Within MS1, RhPt4Cu7 (space group P-3m1) is found to have a D(E) averaged from about 0.4 eV below to about 0.4 eV above EF of 0.565 states/eV per atom.
Within PBEsol, the (1 0 0) surface of ZrTiN (space group #31) (7.9 Å thick film) is found to have a WF of 3.1 eV.
The (0001) surface of TiZn6 (space group #166) (20.7 Å thick film) was studied in r2SCAN, where its mean nearest-neighbor separation equals 2.507 Å, its film thickness measured between the outermost atomic centers equals 18.99 Å and its shortest interatomic distance d_min equals 2.428 Å.
Within rVV10, a sheet of Hf3TiS4Se4 (space group Pm) (2 layers) is found to have a cleavage energy Ecl of 0.4 J/m².
Within PBEsol, Ag at the Fe position (site 1 of 4) in Fe4Co7Pt3 (space group #99) (25% Ag-doped) is found to have a D(E) averaged from about 0.4 eV below to about 0.4 eV above EF of 1.001 states/eV per atom, a spin polarisation in the vicinity of the Fermi level of -56.74 %, a cell spin magnetic moment of 21.52 μB and a largest on-site spin moment of 2.712 μB.
Within HISS, the (10-10) surface of Ag5Se (space group P-62m) (13.1 Å film) is found to have a WF of 5.1 eV.
Within PBEsol, Ba2SbSnP (space group #11) (remark: doubtful: it relaxed to a cell whose proportions differ from the given one's by over 8%) is found to have a heat of formation of -0.8 eV/atom.
A neutral Tl vacancy in RbTlS (space group #12) (36-atom cell, μi = μi(pure element)) was studied in vdW-DF-cx (remark: doubtful: it includes the strain energy of another functional's geometry), where its defect formation enthalpy ΔHf equals 1.4 eV.
A (10-10)-cut slab of Mg6MnGa2 (~14 Å thick, indexed on the ordered crystal's axes) was studied in PBEsol (remark: not the ground state), where its WF equals 3.9 eV.
Within r2SCAN, CrRuPt4 (space group #38) (remark: doubtful) is found to have a heat of formation of -0.1 eV/atom.
Within MACE-MPA-0 (machine-learned potential), V2MoRu3 (space group #123) is found to have a cell volume per atom of 14 Å3/atom.
Ru4Bi7Pb (space group Cm) was studied in HSE06, where its cell volume per atom equals 24 Å3/atom.
Within r2SCAN, a neutral Mn vacancy (next to 3 Co, 3 Mn and 6 Nb) in Nb3Mn5Co3Al (space group #156) (supercell of 36 atoms) (remark: doubtful) is found to have a D(E) averaged from about 0.4 eV below to about 0.4 eV above EF of 0.924 states/eV per atom, a spin polarisation in the vicinity of the Fermi level of -6.98 %, a cell spin magnetic moment of 19.34 μB and a largest on-site spin moment of 2.799 μB.
Within SevenNet-0 (machine-learned potential), the (1 0 0) surface of GaAl4P4As (space group #44) (5.8 Å thick film) is found to have an E_surf of 0.8 J/m².
The (0 0 1) surface of NbMoSi (space group #62) (4.0 Å thick film) was studied in HSE06, where its WF equals 4.4 eV.
Y8SiSe3S4 (space group #166) was studied in PBEsol, where its D(E) averaged from about 0.4 eV below to about 0.4 eV above EF equals 0.364 states/eV per atom.
A neutral Zr antisite on the Pb site in PbAl2ZrO6 (space group #146) (supercell of 70 atoms) was studied in r2SCAN, where its theoretical width of the largest electronic gap close to EF equals 3.144 eV and its theoretical energy of the lowest unoccupied state relative to the highest occupied state equals 0.092 eV.
The (0001) surface of Ir (space group #194) (6.6 Å thick film) was studied in HISS (remark: doubtful: it includes the strain energy of another functional's geometry), where its E_surf equals 3.1 J/m².
The (100) surface of RbBi2Br7 (space group P-1) (14.7 Å film) was studied in HSE06 (remark: doubtful: it includes the strain energy of another functional's geometry), where its E_surf equals 0.1 J/m².
Hf at the Ti position in TiRu3RhAl3 (space group #99) (1/4 substitution) was studied in TM, where its D(E) averaged from about 0.4 eV below to about 0.4 eV above EF equals 0.540 states/eV per atom.
In at the Mg position in MgTiF6 (space group #225) (1/4 substitution) was studied in HISS, where its theoretical width of the largest electronic gap close to EF equals 5.465 eV, its theoretical energy of the lowest unoccupied state relative to the highest occupied state equals 0.285 eV, its cell spin magnetic moment equals 1 μB and its largest on-site spin moment equals 0.748 μB.
Within SevenNet-0+D3(BJ) (machine-learned potential), TaO2I (space group #63) is found to have a cell volume per atom of 19 Å3/atom.
Within HISS, RhCo3 (space group #221) is found to have a D(E) averaged from about 0.4 eV below to about 0.4 eV above EF of 0.401 states/eV per atom, a spin polarisation in the vicinity of the Fermi level of -43.81 % and a largest on-site spin moment of 2.096 μB.
Ba2S (space group #129) was studied in BEEF-vdW, where its D(E) averaged from about 0.4 eV below to about 0.4 eV above EF equals 0.817 states/eV per atom.
Cu2GeTe3 (space group #44) was studied in PBEsol, where its D(E) averaged from about 0.4 eV below to about 0.4 eV above EF equals 0.235 states/eV per atom.
The (001) surface of Co2SnGe (space group P21/c) (8.1 Å film) was studied in r2SCAN, where its E_surf equals 1.8 J/m².
Within r2SCAN+rVV10, Pd2SiGeSe6 (space group #8) is found to have a heat of formation of -0.4 eV/atom.
A neutral Ti vacancy in Ti3Si (space group #223) (supercell of 32 atoms) was studied in HSE06, where its D(E) averaged from about 0.4 eV below to about 0.4 eV above EF equals 0.932 states/eV per atom.
Ag at the Cu position (site 2 of 2) in Cu3TaSe2Te2 (space group #35) (1/12 substitution) was studied in r2SCAN, where its substitution energy E_sub equals 0.2 eV.
Ag2Au7Cu (space group #6) was studied in r2SCAN, where its D(E) averaged from about 0.4 eV below to about 0.4 eV above EF equals 0.258 states/eV per atom.
The (10-10) surface of La3Rh2PtSn3 (space group P-62m) (6.5 Å film) was studied in HSE06, where its theoretical bandgap equals 0.0 eV.
Within PBEsol, Sb at the Si position in LiInSi2O6 pyroxene (1/8 substitution) (remark: doubtful) is found to have a substitution energy E_sub of 6.2 eV.